First-principles data

Crystal  System  Theory  Remark  Segregation energy from a substitutional site in bulk Cu (negative if bound) (most stable site) [eV]
ruthenium at the Σ3 (111)[11̄0] symmetric tilt grain boundary in fcc copper  1 solute atom per 0.66 nm²  r²SCAN  this method missed its lab check  0.05